Calculated properties

ZrSi₅C₆ (P31m, trigonal) was studied in GFN1-xTB (tight binding), where its lowest ω_opt(Γ) (< 0 if imaginary) equals 148.7 cm^-1. MgCd2HgS4 (Cm) was studied in SevenNet-l3i5+D3(BJ) (machine-learned potential), where its lowest ω_opt(Γ) (< 0 if imaginary) equals 27.39 cm^-1. Within PET-OMat-S (machine-learned potential), Hg₂SSe (P3m1, trigonal) is found to have a lowest ω_opt(Γ) (< 0 if imaginary) of 23.84 cm^-1. Within GFN1-xTB (tight binding), 3C-SiC (-1% uniaxial strain along [001]) is found to have a lowest ω_opt(Γ) (< 0 if imaginary) of 690.0 cm^-1. Within rigid-ion Morse (force field), ZnSiO₃ (C2/m, monoclinic) (remark: doubtful: it relaxed to a cell whose proportions differ from the given one's by over 8%) is found to have a lowest ω_opt(Γ) (< 0 if imaginary) of 101.3 cm^-1. Al2PSb (R3m) (+1.6% biaxial strain in the (0001) plane) was studied in DFT (PBEsol), where its lowest ω_opt(Γ) (< 0 if imaginary) equals 70.64 cm^-1. Within DFT (PBEsol), ZnMg₃S₄ (P6̄m2, hexagonal) is found to have a lowest ω_opt(Γ) (< 0 if imaginary) of 39.58 cm^-1 and a mean electronic dielectric constant ε∞ of 5.095. Within MACE-MPA-0 (machine-learned potential), IrPtNi6Si8 (Pm) is found to have a lowest ω_opt(Γ) (< 0 if imaginary) of 70.42 cm^-1. Within r2SCAN meta-GGA, Ge₂SeTe (P4/mmm, tetragonal) (at 2 GPa) is found to have a lowest ω_opt(Γ) (< 0 if imaginary) of -118.6 cm^-1. TaCrHfN₃ (P3m1, trigonal) was studied in PET-OMat-S (machine-learned potential), where its lowest ω_opt(Γ) (< 0 if imaginary) equals 87.01 cm^-1. Mg₅Se₂Te₃ (R3m, rhombohedral) was studied in PET-MAD-S 1.6 (machine-learned potential), where its lowest ω_opt(Γ) (< 0 if imaginary) equals 28.62 cm^-1. In experiments on AlAsO4 (P3221), the refractive index is 1.596 (trigonal, at 589.6 nm). alarsite (AlAsO₄) was studied in DFT (PBEsol), where its lowest ω_opt(Γ) (< 0 if imaginary) equals 47.00 cm^-1, its mean electronic dielectric constant ε∞ equals 2.750, its direction-averaged n(0) equals 1.658 and its signed birefringence (nε − nω) equals 0.016. Within DFT (PBE), VTaLi₂O₆ (R3̄, rhombohedral) is found to have a lowest ω_opt(Γ) (< 0 if imaginary) of -249.0 cm^-1. Within PET-OMat-S (machine-learned potential), GaB₂As₃ (Imm2, orthorhombic) (+1% biaxial strain in the (001) plane, other dimensions held) is found to have a lowest ω_opt(Γ) (< 0 if imaginary) of 104.8 cm^-1. SnSi3C4 (P-43m) was studied in DFT-LDA, where its lowest ω_opt(Γ) (< 0 if imaginary) equals 232.9 cm^-1. Within MACE-MPA-0 (machine-learned potential), Ni₂PCl (P4̄m2, tetragonal) (+1% biaxial strain in the (001) plane) is found to have a lowest ω_opt(Γ) (< 0 if imaginary) of 95.39 cm^-1. Within PET-OMAD-S (machine-learned potential), InNa₂Cl₃ (P3̄m1, trigonal) is found to have a lowest ω_opt(Γ) (< 0 if imaginary) of 48.21 cm^-1. Within PET-MAD-S 1.6 (machine-learned potential), InB₃Al₂N₆ (Cm, monoclinic) is found to have a lowest ω_opt(Γ) (< 0 if imaginary) of 133.9 cm^-1. Within DFT (PBE), alpha-NaOH (Cmcm) is found to have a lowest ω_opt(Γ) (< 0 if imaginary) of -146.1 cm^-1. Sn₃SiO₈ (R3̄, rhombohedral) was studied in vdW-DF-cx, where its lowest ω_opt(Γ) (< 0 if imaginary) equals 76.11 cm^-1. GaInPSb (P3m1, trigonal) was studied in DFT (PBEsol), where its lowest ω_opt(Γ) (< 0 if imaginary) equals 41.72 cm^-1. Within DFT (PBE), cubic perovskite ZrSrO₃ is found to have a lowest ω_opt(Γ) (< 0 if imaginary) of -68.50 cm^-1. Within DFT (PBE), Al₄PAs₂Sb (Amm2, orthorhombic) is found to have a lowest ω_opt(Γ) (< 0 if imaginary) of 57.16 cm^-1. Within Stillinger-Weber (force field), Zn2Hg2S2TeSe (Pm) is found to have a lowest ω_opt(Γ) (< 0 if imaginary) of 60.52 cm^-1. ZrBa₂Si₂O₈ (P4bm, tetragonal) was studied in MACE-MPA-0 (machine-learned potential), where its lowest ω_opt(Γ) (< 0 if imaginary) equals 28.09 cm^-1. Within GFN1-xTB (tight binding), MoWS₂Se₂ (P3m1, trigonal) (+4.5% biaxial strain in the (0001) plane) is found to have a lowest ω_opt(Γ) (< 0 if imaginary) of 17.48 cm^-1. Within SevenNet-0+D3(BJ) (machine-learned potential), ZrTiS4 (P-3m1) (+3% biaxial strain in the (0001) plane, other dimensions held) is found to have a lowest ω_opt(Γ) (< 0 if imaginary) of 33.57 cm^-1. Within PET-OMAD-S (machine-learned potential), NiSe (P4₂/mmc, tetragonal) is found to have a lowest ω_opt(Γ) (< 0 if imaginary) of 132.7 cm^-1. ZnMgSe₂ (P3m1, trigonal) (+1.6% biaxial strain in the (0001) plane) was studied in DFT (PBE), where its lowest ω_opt(Γ) (< 0 if imaginary) equals 55.35 cm^-1 and its mean electronic dielectric constant ε∞ equals 5.915. MoWTe₄ (P6̄m2, hexagonal) was studied in rVV10, where its lowest ω_opt(Γ) (< 0 if imaginary) equals 21.99 cm^-1. Within PET-OMAD-S (machine-learned potential), t-ZrO₂ (+1.2% biaxial strain in the (001) plane) is found to have a lowest ω_opt(Γ) (< 0 if imaginary) of 98.80 cm^-1. Within r2SCAN meta-GGA, LuSiGeNbO₈ (I4̄m2, tetragonal) (at 8 GPa) is found to have a lowest ω_opt(Γ) (< 0 if imaginary) of 63.67 cm^-1, a mean electronic dielectric constant ε∞ of 4.306, a direction-averaged n(0) of 2.075 and a signed birefringence (nε − nω) of 0.074.